Calculated properties

Ba2Ga3Bi2 (space group C2/m, No. 12) by r2SCAN+rVV10 (remark: metallic, and in good metals electrons carry most of the heat) -> ratio of bulk modulus to shear modulus 2.02, longitudinal speed of sound 2.87 km/s, transverse elastic wave velocity vt 1.57 km/s, mean sound velocity vm 1.75 km/s, Debye temp. 165 K, glass limit of κ_lat 0.34 W/m-K